Calculated properties

compound & space group & system & method & calculated bandgap [eV] \\
\hline
Al7N8Y & Cmmm & - & GLLB-SC & 5.58 \\
Cr2O2Se2Zn & Cm & FM state & PBE0 & 2.14 \\
N2W & Fd-3m & ε_[001] = +1.5%, uniaxial & HSE06@PBE & 1.54 \\
Mg3SSeTe & P3m1 & - & HSE06@PBE & 2.31 \\